DFT results

## ZrIr2Ga (space group P4/mmm)
DFT-HSE06 results
density of states within about 0.2 eV of the Fermi level: 0.247 states/eV per atom
shear modulus (Hill average): 92.25 GPa
Young's modulus (Hill average): 244.3 GPa
elastic constant C11: 327.1 GPa
elastic constant C12: 182.8 GPa
elastic constant C13: 169.3 GPa

## CaLu2AlO (space group P4/mmm)
DFT (LDA) results
density of states within about 0.2 eV of the Fermi level: 0.398 states/eV per atom